Compound; Case; Functional; Density of states N(E) averaged over approximately E_F ± 0.4 eV [states/eV per atom]
TiZrPTe2; neutral V_Ti center in a sheet, 35-atom simulation cell; DFT (PBEsol); 0.529